{"compound": "VNaS2", "space_group": "I-42d", "method": "r²SCAN", "ρ_calc [g cm⁻³]": 2.43, "ΔE vs. competing phases [meV atom⁻¹]": 141, "atomisation energy per atom [eV/atom]": 4.10, "D(E_F) [per eV per atom]": 0.05}
{"compound": "Ta7Cr3O19(010) surface", "space_group": "Pm", "method": "r²SCAN", "remark": "may be polar", "γ_surf [J/m2]": 0.9}
{"compound": "AlFe2C", "space_group": "P63/mmc", "system": "double counting: fixed, bands: pbesol, kelvin: 600", "method": "PBEsol+DMFT at 600 K with a fixed double counting", "magnetic-ion character at the poorer band edge in DMFT, set to 0 if gapless or if a wide band determines the gap [%]": 0.00}
{"compound": "ScCuSrSe3", "space_group": "Cmcm", "method": "r2SCAN+rVV10", "computed minimum direct band gap [eV]": 1.15}
{"compound": "Bi3SbTe6", "space_group": "P21/m", "method": "r2SCAN+rVV10", "ρ_calc [g cm⁻³]": 7.26, "ΔE vs. competing phases [meV atom⁻¹]": 44, "atomisation energy per atom [eV/atom]": 2.74}
{"compound": "SrZr3CS5", "space_group": "C2/m", "method": "r²SCAN", "heat of formation [eV/atom]": -1.8}
{"compound": "NbBiO4", "space_group": "C2/c", "method": "r2SCAN+rVV10", "ρ_calc [g cm⁻³]": 7.77, "atomisation energy per atom [eV/atom]": 5.80, "measured": "NbBiO4 (phase not stated): density = 7.297 g/cm³ (from XRD lattice parameters)"}
{"compound": "Sn2ScO3F", "space_group": "Cm", "method": "r²SCAN", "average volume per atom [Å³/atom]": 17}
{"compound": "GaGeSb", "space_group": "Pmma", "method": "r2SCAN+rVV10", "compression modulus [GPa]": 56}
{"compound": "V3Rh2", "space_group": "I4/mmm", "method": "a learned potential, on a structure that the potential relaxed and DFT didn't", "volume after relaxation with a machine-learning interatomic potential instead of DFT [Å³/atom]": 13.59, "ΔE_f with both energy and relaxation from an ML potential instead of DFT [eV/atom]": -0.320, "MLIP energy above competing phases (MLIP-relaxed structure, no DFT relaxation) [meV atom⁻¹]": 82}
{"compound": "NiCa2Si3(110) surface", "space_group": "Fmmm", "system": "no spin", "method": "r²SCAN", "WF [eV]": 3.8}
{"compound": "AlSc2FeO6(10-10) surface", "space_group": "P31m", "method": "r2SCAN+U", "γ_surf [J/m2]": 1.3}
{"compound": "BiInTi3", "space_group": "I4/mmm", "method": "r2SCAN+rVV10", "heat of formation [eV/atom]": -0.3}
{"compound": "In3B4", "space_group": "P-1", "method": "r²SCAN", "ρ_calc [g cm⁻³]": 5.66, "atomisation energy per atom [eV/atom]": 4.52, "D(E_F) [per eV per atom]": 0.16}
{"compound": "NbVO4F2", "space_group": "P3221", "method": "r2SCAN+rVV10", "average volume per atom [Å³/atom]": 13}
{"compound": "TiNaKF6", "space_group": "P4/nmm", "method": "r2SCAN+rVV10", "computed energy band gap [eV]": 5.4}
{"compound": "Sr4O3", "space_group": "P-3m1", "method": "r²SCAN", "average volume per atom [Å³/atom]": 21}
{"compound": "Al2ScYO6", "space_group": "I41/a", "method": "r²SCAN", "compression modulus [GPa]": 178}
{"compound": "FeBSe3", "space_group": "R-3", "method": "r2SCAN+rVV10", "heat of formation [eV/atom]": -0.2}
{"compound": "HfZnSi2", "space_group": "Pmma", "method": "r²SCAN", "ρ_calc [g cm⁻³]": 7.33, "ΔE vs. competing phases [meV atom⁻¹]": 53, "atomisation energy per atom [eV/atom]": 4.67, "D(E_F) [per eV per atom]": 0.23}
{"compound": "SnIn3Fe3CoO12", "space_group": "P63mc", "method": "r2SCAN+U", "energy gain ΔE of the spin-spiral (SS) state vs. the lowest collinear state [meV per magnetic atom]": 16.6, "magnitude of the spin-spiral wave vector q [° per nm]": 360, "real-space periodicity of the spiral magnetic order [Å]": 10, "deviation from collinearity of the nearest mutually rotated spins in the spin spiral [°]": 61}
{"compound": "SnPbSe2", "space_group": "R-3m", "method": "HSE06 with spin-orbit coupling", "computed energy band gap [eV]": 0.1}
{"compound": "Ta3C", "space_group": "P6322", "method": "r²SCAN", "average volume per atom [Å³/atom]": 15}
{"compound": "RhHfO5B", "space_group": "Pc", "method": "r²SCAN", "heat of formation [eV/atom]": -2.5}